* Hf6CoSe2 [P-62m], ε_[1-100] = +1.6%, uniaxial: r2SCAN+rVV10 mean density of states in a window of roughly ±0.2 eV centred on EF 0.477 states/eV per atom, E(ε) − E(0) 2.352 meV atom⁻¹, longitudinal stress in uniaxial tension (+) or compression (−) 2.669 GPa
* Y6NiGe2 [P-62m]: DFT-PBEsol mean density of states in a window of roughly ±0.2 eV centred on EF 1.380 states/eV per atom
* Ba2Ag4Sn3Bi [P-4m2]: vdW-DF-cx mean density of states in a window of roughly ±0.2 eV centred on EF 0.452 states/eV per atom
* Cu2Ge [Fm-3m]: DFT-HSE06 mean density of states in a window of roughly ±0.2 eV centred on EF 0.311 states/eV per atom, mean magnitude of the group velocity on the Fermi surface 12.72 10⁵ m/s
* RhPt5 [P4/mmm], (001) in-plane biaxial strain of +4.5%: r2SCAN+rVV10 mean density of states in a window of roughly ±0.2 eV centred on EF 1.751 states/eV per atom
* Y2RePt3Si4 [P-4m2], +3% biaxial strain in the (001) plane: HISS mean density of states in a window of roughly ±0.2 eV centred on EF 0.280 states/eV per atom, E(ε) − E(0) 26.07 meV atom⁻¹, direction-averaged in-plane stress σip (positive for tension) 8.116 GPa
* Ir8Ni [I4/mmm]: mTASK mean density of states in a window of roughly ±0.2 eV centred on EF 1.008 states/eV per atom
* VNi2Ge [P2_1/m]: DFT (LDA) mean density of states in a window of roughly ±0.2 eV centred on EF 0.779 states/eV per atom